First-principles data

At the DFT (LDA) level, an atomically thin sheet of HfSn$_{2}$SSe$_{5}$ (Cm) (1-layer-thick film) shows a calculated bandgap of 0.2 eV.
According to HSEsol, ordered Ti$_{0.5}$Hf$_{0.5}$O$_{2}$ (Pmn2$_{1}$) has a calculated bandgap of 4.9 eV. Experimentally, Ti0.5Hf0.5O2 (orthorhombic, Pbcn) has an optical gap of 3.42 eV (film, annealed, indirect allowed transition, XPS Hf:Ti 0.38:0.62, optical absorption).